HISS predicts that Pb4SSe2Te (Cmmm) (remark: doubtful) has an electron band mass of 0.15 m₀. r2SCAN gives MnSi4 (Im-3m) (on the lattice of MnGe4) (remark: doubtful) a lowest optical-branch frequency at the BZ center (negative for an imaginary mode) of -139.6 cm^-1. r2SCAN gives Mn₂CrSi (Fm3̄m) (at the lattice parameters of WMn₂Si) (remark: doubtful) a net magnetic moment μ of 0.7 μ_B/atom. WC predicts that ordered CuIn₀.₅Ga₀.₅S₂ (I4̄) ([110] axis strained uniaxially by +1.5%) has a calculated minimum vertical band gap of 0.327 eV.